Calculated properties

With r²SCAN, we obtain for the (110) surface of Hf3ZrPd2 (P4mm) (9.3 Å film) a surface energy of 1.9 J/m².
Calculations on the (110) surface of CoCu$_3$Al$_4$ (P4/mmm) (slab thickness = 10.3 Å) with r²SCAN yield a net moment of 0.1 μB per atom.
Calculations on the neutral arsenic vacancy (V$_{\mathrm{As}}$) (site 2 of 3) in ordered AlAs$_{0.6}$Sb$_{0.4}$ (R3m) (40-atom supercell, referenced to the pure elements) with optB86b-vdW (remark: doubtful: it includes the strain energy of another functional's geometry) yield a defect formation energy of 3.2 eV.
Calculations on Br substituting for Te (next to 3 Sc) in BaScCuTe3 (P21/m) (1 in 18) with r²SCAN yield a lattice constant a of 9.071 Å, a lattice constant b of 4.320 Å, a lattice constant c of 9.777 Å, a mean distance from the doped site to its 3 nearest neighbours of 3.049 Å and a change in volume per atom of -0.787 %.
With HSE06, we obtain for Cd3SbClI2 (Pm) a calculated widest gap near the Fermi level of 1.342 eV and a calculated gap between filled and empty levels of 1.342 eV.
Calculations on Rb$_2$O$_4$ICl (C2/m) with HSE06 yield a volume of 22 Å³ per atom.
With optPBE-vdW, we obtain for Br substituting for Se in a sheet of Pd2Te2SeS (1 in 4) (remark: doubtful) a work function of 6.1 eV.
With r²SCAN+SOC, we obtain for the (110) surface of Ca$_3$SnSe$_4$ (P4/mmm) (slab thickness = 11.8 Å) a surface energy of 0.4 J/m².
Calculations on Ba$_4$MnTaO$_8$ (Cmmm) with PBEsol+DMFT yield a largest lasting moment of a d shell in the paramagnet of 3.926 μB and a largest instantaneous moment of a d shell of 4.008 μB.
With SCAN+rVV10, we obtain for substitutional silver on the strontium site (Ag$_{\mathrm{Sr}}$) in strontium tungstate (C2/c) (sublattice concentration 1/4) a net spin moment of the cell of 1 μB and a largest spin moment on one atom of 0.456 μB.
With HISS, we obtain for Sc$_4$B$_7$C (Pmm2) (middle pair) a density of states within about 0.4 eV of the Fermi level of 0.205 states/eV per atom.
With HISS, we obtain for the (010) surface of lithium platinate (C2/m) (slab thickness = 13.5 Å) (remark: doubtful: it includes the strain energy of another functional's geometry) a surface energy of 3.8 J/m².
With r²SCAN, we obtain for substitutional scandium on the nickel site (Sc$_{\mathrm{Ni}}$) in dinickel boride (I4/mcm) (sublattice concentration 1/16) a lattice constant a of 4.995 Å, a lattice constant c of 4.286 Å, a mean distance from the doped site to its 15 nearest neighbours of 2.544 Å and a change in volume per atom of 4.466 %.
Calculations on substitutional gold on the platinum site (Au$_{\mathrm{Pt}}$) (next to 8 Al, 2 Cu and 1 Pt) in Pt$_2$NiCuAl$_6$ (Cm) (sublattice concentration 1/6) with PBEsol yield a substitution energy of 1.6 eV.
With r²SCAN, we obtain for the (100) surface of Co2WSi2 (I4/mmm) (7.0 Å film) a density of states within about 0.2 eV of the Fermi level of 0.729 states/eV per atom.
With WC, we obtain for the (11-20) surface of Cd2Zn2S3Te (R3m) (4.0 Å film) (remark: doubtful: it includes the strain energy of another functional's geometry) a surface energy of 0.3 J/m².
Calculations on Ti$_4$In$_3$ (P6$_3$/m) with LDA yield a density of states within about 0.4 eV of the Fermi level of 1.092 states/eV per atom.
Calculations on Na$_3$H$_2$I (Immm) with MACE-MPA-0 (machine-learned potential) yield a bulk modulus of 14 GPa.
Calculations on a neutral titanium antisite on the silver site (Ti(Ag)) in AgTi2ZrN (No. 123) (relative to the pure elements, supercell of 30 atoms) with HSE06 (remark: doubtful: it includes the strain energy of another functional's geometry) yield a defect formation energy of -0.1 eV.
With rev-vdW-DF2, we obtain for a film with its surfaces parallel to the (100) planes of CaAuGa (≈8-Å-thick layer with the outermost Ca substituted by Y, indices in the ordered crystal's lattice basis) a work function of 3.4 eV.
Calculations on the neutral platinum vacancy (V$_{\mathrm{Pt}}$) in Rh$_3$Pt (Pm$\bar{3}$m) (supercell size: 32 atoms, chemical potential limit: Pt-rich) with HSE06 (remark: doubtful: it includes the strain energy of another functional's geometry) yield a defect formation energy of 2.3 eV.
Calculations on substitutional iridium on the cobalt site (Ir$_{\mathrm{Co}}$) in cobalt monosilicide (P2$_1$/c) (sublattice concentration 1/16) with BEEF-vdW yield a density of states within about 0.4 eV of the Fermi level of 0.247 states/eV per atom.
With PBEsol, we obtain for the neutral niobium vacancy (V$_{\mathrm{Nb}}$) in NbMo$_4$Pt$_2$Cu (P$\bar{4}$m2) (periodic cell with 32 atoms) a density of states within about 0.4 eV of the Fermi level of 0.884 states/eV per atom.
Calculations on the (100) surface of Pt$_2$CuZn (I4/mmm) (slab thickness = 7.9 Å) with SOGGA yield a work function of 5.0 eV.
Calculations on the (010) surface of La$_6$CuSe$_5$ (C2/m) (slab thickness = 6.4 Å) with r²SCAN yield a density of states within about 0.2 eV of the Fermi level of 0.781 states/eV per atom.
Calculations on the neutral magnesium vacancy (V$_{\mathrm{Mg}}$) in MgScCu$_4$ (F$\bar{4}$3m) (periodic cell with 48 atoms) with r²SCAN yield a density of states within about 0.4 eV of the Fermi level of 0.505 states/eV per atom.
Calculations on a neutral Ti vacancy (next to 2 Ag, 7 Cu and 3 Ti) in Ti3AgCu4 (Pmm2) (32-atom cell) with r²SCAN yield a density of states within about 0.4 eV of the Fermi level of 0.789 states/eV per atom.
Calculations on a neutral Al-on-In antisite (site 4 of 4) in In4Al2P5Sb (P1) (48-atom cell, from the pure elements) with PET-OMAD-S (machine-learned potential) yield a defect formation energy of -0.6 eV.
Calculations on the (100) surface of ordered WGe$_{0.5}$Si$_{1.5}$ (P2$_1$/m) (slab thickness = 9.1 Å) with HSE03+SOC yield a calculated band gap of 0.0 eV.
With r²SCAN, we obtain for the neutral gallium vacancy (V$_{\mathrm{Ga}}$) (8-fold site) in CaRhGa$_3$ (I4mm) (periodic cell with 25 atoms) a density of states within about 0.4 eV of the Fermi level of 0.488 states/eV per atom.
With HSE06, we obtain for Ga$_2$SiTe (I$\bar{4}$2d) an energy of formation of -0.2 eV per atom.
Calculations on a neutral C-on-N antisite (site 2 of 3) in TaMo3CN3 (P3m1) (32-atom cell, from the pure elements) with MACE-MPA-0 (machine-learned potential) yield a defect formation energy of 0.1 eV.